Compound, Space group, Case, Theory, Remark, Result
W2TiSiC4, P3m1, -, optPBE-vdW, -, DOS within ~0.2 eV of EF 0.484 states/eV per atom
NbW₂Mo, Fm-3m, -, SOGGA, -, DOS within ~0.2 eV of EF 0.390 states/eV per atom; Fermi-surface average of vF 7.796 10⁵ m/s
BaIrGa₂, R-3m, -, HSE12, -, DOS within ~0.2 eV of EF 0.477 states/eV per atom; Fermi-surface average of vF 6.253 10⁵ m/s
Pu₂Rh₂In, P4/mbm, -, r2SCAN, -, DOS within ~0.2 eV of EF 1.230 states/eV per atom; spin polarisation in the vicinity of the Fermi level 65.84 %; maximum local spin moment 4.672 μB
Co₂WSi₂(100), I4/mmm, 5.3 Å thick, HSE12s, -, DOS within ~0.2 eV of EF 0.425 states/eV per atom
TiZn₃(0001), P6₃/mmc, 10.7 Å thick, r2SCAN, -, DOS within ~0.2 eV of EF 0.821 states/eV per atom
VW₂Si₆, I4/mmm, -, r²SCAN-L, -, DOS within ~0.2 eV of EF 0.271 states/eV per atom
ordered Hf₀.₅Ti₁.₅CN(110), P4mm, 10.9 Å thick, HSE06, -, DOS within ~0.2 eV of EF 0.192 states/eV per atom
Ta₃WMo₂, -, "(100)-oriented slab, thickness t ≈ 9 Å (ordered-cell indices), Nb substitution at the outermost Mo sites", PBEsol, doubtful, DOS within ~0.2 eV of EF 0.935 states/eV per atom
Mn₂Fe₅(001), P-1, 12.3 Å thick, PBEsol, -, DOS within ~0.2 eV of EF 1.214 states/eV per atom; maximum local spin moment 3.616 μB
YNi₄Ga₂Al(10-10), R-3m, 4.6 Å thick, PBEsol, -, DOS within ~0.2 eV of EF 0.703 states/eV per atom
CrRu₃(0001), P6₃/mmc, 4.2 Å thick, PBEsol, -, DOS within ~0.2 eV of EF 1.147 states/eV per atom